Calculations on NiP<sub>2</sub> (space group Pnnm) with linear response in r2SCAN yield an electron-phonon coupling constant λ (r2SCAN) of 0.12.
With linear response in r2SCAN, we obtain for Ca<sub>3</sub>YTe<sub>4</sub> (space group P4/mmm) an electron-phonon coupling constant λ (r2SCAN) of 0.30.